## NbWMoS₆ in P3m1, no. 156, Ta at the Nb position, 1 in 4
optB88-vdW results
remark: doubtful: the cells may differ in a second way, such as a distortion that only some of them made, so their differences needn't come from the stated change
density of states within about 0.4 eV of the Fermi level: 0.249 states/eV per atom

## LaY₅As₆ (0 1 0) surface in C2/m, no. 12, 18.5 Å film
optB88-vdW results
calculated band gap: 0.00 eV

## CdZn₂S₂Te in P3m1, no. 156
PBEsol results
calculated widest gap near the Fermi level: 0.225 eV
calculated gap between filled and empty levels: 0.225 eV

## V2MoSe6 in P-1, Ta substituting for Mo, 1 in 4
rev-vdW-DF2 results
remark: doubtful: it includes the strain energy of another functional's geometry
substitution energy: -0.76 eV

## Sr₂PtZn₃Ge₄ in P4̄m2, no. 115, neutral Ge vacancy (site 1 of 3), 30-atom cell
r²SCAN results
mean outward shift of the defect site's first shell of neighbours: 0.016 Å
largest shift of a host atom: 0.081 Å

## Ta₂O₅ in Pbam, no. 55, W at the Ta position, 25% W
SCAN results
calculated widest gap near the Fermi level: 2.835 eV
calculated gap between filled and empty levels: 0.000 eV
expt.: Ta2O5 (phase not stated): band gap 4.0 eV (n-type)

## RbCl₂ (1 0 0) surface in I4/mmm, no. 139, 9.0 Å film
r2SCAN+SOC results
electron affinity: 3.55 eV

## Ag3Cu in P4/mmm, (110) surface, 4.0 Å film
HSE03 results
remark: doubtful
work function: 4.35 eV

## MgRu₂Al₃, slab model of the (110) surface, about 9 Å thick (on the ordered crystal's own axes)
r²SCAN results
density of states within about 0.2 eV of the Fermi level: 0.453 states/eV per atom

## Ba₃Au₃Ag₂ in P2₁/m, no. 11, Pd at the Ag position, 1 in 8
PBEsol results
density of states within about 0.4 eV of the Fermi level: 0.423 states/eV per atom

## AgAuAl₂O₄ in P6̄m2, no. 187
SevenNet-l3i5 (machine-learned potential) results
remark: without LO-TO splitting
highest zone-center phonon frequency: 668 cm⁻¹

## In₄HgSe₃ in Pmn2₁, no. 31, neutral In vacancy (site 1 of 3), 32-atom cell
HISS results
density of states within about 0.4 eV of the Fermi level: 0.185 states/eV per atom

## MgIrGe (101̄0) surface in P6̄2m, no. 189, 22.8 Å film
r²SCAN results
mean distance to the nearest neighbour: 2.553 Å
distance between the film's outermost nuclei: 21.80 Å
shortest distance between two atoms: 2.429 Å

## CaMgYZn (1 1 0) surface in F4̄3m, no. 216, 5.2 Å film
r2SCAN+SOC results
work function: 3.18 eV

## Pd3Ge4 in R-3m, (11-20) surface, 7.9 Å film
HSE06 results
calculated band gap: 0.00 eV

## InGa4PAs4 in Imm2, (010) surface, 8.1 Å film
HSE06 results
calculated band gap: 1.61 eV